[HSE06] AlZnON [R3m, no. 160] (remark: or more): HSE06 minimum direct CB1–CB2 splitting near the CBM = 3 eV
[HSE06] BeAg2SiO4 [I-4, no. 82]: HSE06 minimum direct CB1–CB2 splitting near the CBM = 4.77 eV